Calculated properties

Crystal	Case	Method	Remark	RA_doped − RA_clean [fΩ m²]	Specific resistance (resistance × area) [fΩ m²]	⟨R⟩, average electron reflection probability [%]	Landauer G/A [×10¹⁵ S/m²]
molybdenum at a coherent Σ3 (111)[1-10] twin boundary in face-centered cubic iridium	substitutional at Ir site, 5.21 solute atoms/nm²	LAK + Landauer transport	the same calculation in r2SCAN missed its lab check on pure metals' clean boundaries; may not be converged	0.317	0.416	43.7	1.048